Computed values

the first transition state in the aqueous cleavage of the Si-N bond of Si(NH2)2(OH)-NH2 (a cluster model of silicon nitride) by water (3 further explicit waters, in pure water, associative path; at this point: Si-O forms and 2 H transfers) was studied in ωB97M-V/SMD//B3LYP-D4, where its Wiberg bond index of the Si–N bond to the leaving group equals 0.44, its IAO net charge q(Si) of the central atom equals 1.75 e, its IAO charge on the leaving N equals -0.76 e and its WBI(Si–O, forming) equals 0.36.
Within r2SCAN, a Zn atom (bonded to 4 O; 3.77 Å from the defect) at an O vacancy (charge 0; the missing O was bonded to 2 In and 1 Zn; nearest metals Zn at 1.6 Å, In at 1.9 Å, In at 2.3 Å, Zn at 2.7 Å and Zn at 3.1 Å) in amorphous In-Zn oxide (In:Zn = 1:3) (remark: such values missed their lab check; a learned potential made the glass; it may ionize in a larger cell) is found to have a ⁶⁷Zn quadrupole coupling constant (C_Q) of 10.0 MHz and an EFG tensor asymmetry of 0.77.
Within r2SCAN+rVV10, the reaction C4H9S* + H2O → BuSH + OH* at a full inhibitor layer of butanethiol (bound by BuSH → C4H9S* + ½ H2; 5.9 per nm²) on Mo (110), bare (A = 1.54 nm² per cell) is found to have a dTS(H–S) of the bond formed in the reaction of 1.56 Å, a dTS(O–H) of the bond cleaved in the reaction of 1.23 Å, a S-Mo interatomic distance at the TS geometry (min. of 4 bonds broken in the reaction) of 2.45 Å, a longest of the 4 scissile S–Mo bond lengths in the TS geometry of 3.67 Å, a TS imaginary frequency (lower bound) of 756 cm-1 and a zero-point energy of the transition state less that of the separated reactants of -0.04 eV.
the hydrolytic cleavage in water of the germanium–hydrogen bond of germanium modeled as a Ge(GeH₃)(OH)₂–H cluster (model with 3 extra explicit waters, reacting associatively in pure water) was studied in LC-ωPBE-D3(BJ)/SMD//B3LYP-D4 (remark: this method missed its lab check; ωB97M-V's barriers for Ge and SiGe are far above those from measured etch rates), where its Gibbs free energy barrier at 25 °C (largest rise from the reactants or any preceding minimum) equals 151.4 kJ/mol and its lg(k/s⁻¹) per bond from Eyring theory in pure H2O at 25 °C equals -13.7.
Within CCSD(T)//ωB97X-D3(BJ), the gas-phase DEA reaction SnF(OH)₂ + e⁻ → Sn(OH)₂ + F⁻ (remark: not checked against measurements) is found to have a thermodynamic threshold energy at 0 K of -0.49 eV.
atomic hydrogen adsorbed on the Ru(0001) surface at a cyclopentadienyl precoverage of 1.3 nm⁻² (in-plane cell area 1.59 nm²) was studied in RPBE//rev-vdW-DF2 (remark: the same calculation in rev-vdW-DF2 missed its lab check on clean surfaces; the clean surface's cell may differ in width), where its adsorption energy penalty vs. the clean surface (positive = weaker binding) equals 0.01 eV.
HfO₂ (Pca2₁) doped with Ti at 12.5% of the cation sublattice (fully relaxed, single Hf₂₈Ti₄O₆₄ SQS) was studied in r2SCAN+rVV10, where its CN_eff(Ti) equals 6.1, its mean bond length of titanium atoms equals 2.022 Å, its CN_eff(Hf) equals 6.8, its mean bond length of hafnium atoms equals 2.126 Å, its CN_eff(O) equals 3.4 and its mean bond length of oxygen atoms equals 2.110 Å.
Within HSE06 (relaxed in HSE06), an interstitial O2 molecule in amorphous Ga-Zn oxide (Ga:Zn = 1:5) (at a site beside a void where it rests at charge 0 as a triplet O2 molecule, with O bonded to Zn at 2.49 Å, and O bonded to no metal) (remark: a learned potential made the glass; not checked against measurements, and a related check on crystals missed; one site in one model) is found to have an effective electron correlation energy (U) of 0.08 eV.
The reaction MoCl5 → MoCl4* + Cl* at a full inhibitor layer of benzotriazole (bound by benzotriazole → C6H4N3* + ½ H2; 5.0 per nm²) on clean (100) surface of TiN (A = 1.78 nm², P = 10 Pa) was studied in transition-state theory on rev-vdW-DF2//r2SCAN+rVV10 (remark: not checked against measurements; from a constrained structure, not a true saddle; its electronic state is in doubt; the adsorbed precursor is ionized, so this holds only at about one per cell; with estimated vibrations), where its Arrhenius activation energy of the reaction from the adsorbed state at 400 °C equals 4.86 eV and its log10 of the rate constant from the adsorbed state in s⁻¹ at 400 °C equals -25.6.
A surface O atom (bonded to Hf, and to C of the adsorbate; 0.4 Å above the adsorbate-free surface's top heavy atom) beside reacted acetic acid (split into C2H3O (on Hf and O) and OH (on Hf)) on clean monoclinic HfO₂(001) surface (coverage 0.95 × 10¹⁴ cm⁻²) was studied in r2SCAN on r2SCAN+rVV10 geometries (remark: the surface is metastable, as it has a lower form; other products may be lower), where its ground-state q_Bader(O) equals -1.29 e and its Bader charge of O with the core hole (hole charge included) equals -0.75 e.
the reaction CoCl2* → CoCl* + Cl* on Al/Co-terminated CoAl(110) was studied in RPBE//rev-vdW-DF2 (remark: it probably has a faster way to split; no saddle was found on the path; the top lies below the separated reactants or products), where its maximum energy along the proposed reaction path, relative to the adsorbed reactant equals -0.19 eV and its E_max of the proposed path vs. gas-phase reactant equals -1.96 eV.
Cu_1 on Ta(100) was studied in transition-state theory on r2SCAN+rVV10 (remark: this method missed its lab check on barriers), where its single-path hopping rate in the most favourable direction at 25 °C equals 0.68 s⁻¹, its single-path hopping rate in the most favourable direction at 100 °C equals 240 s⁻¹, its single-path hopping rate in the most favourable direction at 250 °C equals 180000 s⁻¹ and its single-path hopping rate in the most favourable direction at 400 °C equals 7.4e+06 s⁻¹.